First-principles data

[HSE06+D3(BJ)] C14H14Cl2N2OZn [No. 2], under 2 GPa: calculated bandgap = 2.6 eV
[DFT-PBEsol] ZrRhAl5 [No. 123], (100)-plane biaxial strain: -2.4%: mean atomic volume = 16 Å³/atom
[DFT-HSE06] Hf6MoCu [No. 47]: mean atomic volume = 20 Å³/atom
[MACE-MPA-0 (machine-learned potential)] Al2GaPAs2 [No. 44]: frequency of the lowest Γ-point optical mode (negative values denote imaginary frequencies) = 102.0 cm-1